{"formula": "trigonal Ag5Pb2O6 (silver lead oxide)", "sg": "P-31m, #162", "case": "neutral antisite lead on the silver sublattice (Pb_Ag) (6-fold site), 26-atom host supercell, chemical potentials taken from the elemental phases", "xc": "SCAN", "remark": "doubtful: it includes the strain energy of another functional's geometry", "formation energy [eV]": -0.08}
{"formula": "monoclinic ordered MoS0.5Se0.25Te1.25", "sg": "Pm, #6", "case": "neutral tellurium vacancy (V_Te) (site 4 of 5), 24-atom host supercell, chemical potentials taken from the elemental phases", "xc": "rVV10", "remark": "doubtful: it includes the strain energy of another functional's geometry", "formation energy [eV]": 1.76}